Simulation summary

DFT (r2SCAN) predicts that CaCdAsH (space group R-3m) has a dNN(Cd–H) of 1.90 Å, a dNN(Ca–H) of 2.55 Å, a dNN(Cd–As) of 2.65 Å and a dNN(Ca–As) of 3.08 Å.